| Crystal | Space group | Theory | Average voltage vs. Li down to 0.05 V [V] | Li storage capacity down to 0.05 V [mAh/g] | Volume change on Li uptake down to 0.05 V [%] |
|---|---|---|---|---|---|
| Sc7Zr3S12 | P-3 | r2SCAN+rVV10 | 0.30 | 661 | 86 |